With r2SCAN meta-GGA, we obtain for the Nb3NaN4 (01-12) surface (No. 164) a surface energy γ of 1.31 J m⁻².
Calculations on the Zr3LaN5 (20-5) surface (No. 12) with r2SCAN meta-GGA yield a surface energy γ of 1.75 J m⁻².
With r2SCAN meta-GGA, we obtain for the AlBiTeO6 (10-12) surface (No. 163) a surface energy γ of 0.93 J m⁻².
Calculations on the (101) surface plane of molybdic oxide (MoO3) (No. 122) with r2SCAN meta-GGA yield a surface energy γ of 0.43 J m⁻².
Calculations on the Nb5Bi2Na7O21 (11-20) surface (No. 146) with r2SCAN meta-GGA (remark: perhaps lowered by a distortion) yield a surface energy γ of 1.07 J m⁻².
Calculations on the SnSc4CsO2Te2 (0001) surface (No. 164) with r2SCAN meta-GGA yield a surface energy γ of 0.12 J m⁻².
With r2SCAN meta-GGA, we obtain for the Ni10MoB3 (110) surface (No. 225) (NSP calculation) a surface energy γ of 2.55 J m⁻².
Calculations on the Sn4Ag3Li5O12 (001) surface (No. 12) with r2SCAN+rVV10 yield a surface energy γ of 0.86 J m⁻².
With r2SCAN meta-GGA, we obtain for the Al2Ga2Ni3 (107) surface (No. 139) (NSP calculation) a surface energy γ of 1.26 J m⁻².
With r2SCAN meta-GGA, we obtain for the ZnMo2Ti2C3 (10-10) surface (No. 194) a surface energy γ of 2.13 J m⁻².
With r2SCAN meta-GGA, we obtain for the Pd2GeSi (120) surface (No. 26) a surface energy γ of 1.18 J m⁻².
Calculations on the Ti7CaN8 (100) surface (No. 225) with r2SCAN meta-GGA yield a surface energy γ of 1.15 J m⁻².
Calculations on the palmierite-type Nb2Ba3O8 (10-11) surface with DFT (PBEsol) yield a surface energy γ of 0.54 J m⁻².
With r2SCAN meta-GGA, we obtain for the Ca8Ga12O27 (11-20) surface (No. 160) a surface energy γ of 1.26 J m⁻².
With r2SCAN meta-GGA, we obtain for the IrSiP (101) surface (No. 31) a surface energy γ of 1.55 J m⁻².
Calculations on the (110) surface of Mn2FeRh4Sb (I4/mmm) with r2SCAN meta-GGA yield a surface energy γ of 1.60 J m⁻².
With r2SCAN meta-GGA, we obtain for the (101) surface of Ti4Re3Pd (P4/mmm) a surface energy γ of 2.92 J m⁻².
With r2SCAN meta-GGA, we obtain for the Sc2Pt2O7 (211) surface (No. 227) (remark: may be polar) a surface energy γ of 2.10 J m⁻².
With r2SCAN meta-GGA, we obtain for the (10-11) surface of Pd3S8 (R-3) a surface energy γ of 0.31 J m⁻².
With DFT (PBEsol), we obtain for the (151) surface of Pd5Au4Sn (Cmmm) a surface energy γ of 1.29 J m⁻².
Calculations on the ThLi2Te3 (101) surface (No. 70) with r2SCAN meta-GGA yield a surface energy γ of 0.36 J m⁻².
With r2SCAN meta-GGA, we obtain for the (0001) surface of Sc4N3Br (P3m1) a surface energy γ of 0.03 J m⁻².
Calculations on the LiSbP2O8 (001) surface (No. 12) with r2SCAN meta-GGA yield a surface energy γ of 0.34 J m⁻².
With r2SCAN meta-GGA, we obtain for the TaGaPb2O6 (10-17) surface (No. 146) a surface energy γ of 0.97 J m⁻².
Calculations on the (30-1) surface of GaHf6N3 (P21/m) with r2SCAN meta-GGA yield a surface energy γ of 1.77 J m⁻².
Calculations on the AlSr3N3 (001) surface (No. 12) with r2SCAN+rVV10 yield a surface energy γ of 1.16 J m⁻².
With r2SCAN+rVV10, we obtain for the TcHgTl6P8O16F16 (021) surface (No. 12) (remark: perhaps lowered by a distortion) a surface energy γ of 0.34 J m⁻².
Calculations on the (111) surface of KBi2OS2Cl (P4/nmm) with r2SCAN+rVV10 yield a surface energy γ of 0.30 J m⁻².
With r2SCAN+rVV10, we obtain for the CdHgK4Te2 (01-18) surface (No. 166) a surface energy γ of 0.30 J m⁻².
With r2SCAN+rVV10, we obtain for the GaIn4Mg10Na5Te20 (20-1) surface (No. 4) a surface energy γ of 0.38 J m⁻².
With DFT (PBEsol), we obtain for the CoVB3 (101) surface (No. 63) (NSP calculation) a surface energy γ of 2.90 J m⁻².
With r2SCAN+rVV10, we obtain for the RuPtP8F24 (111) surface (No. 5) a surface energy γ of 0.07 J m⁻².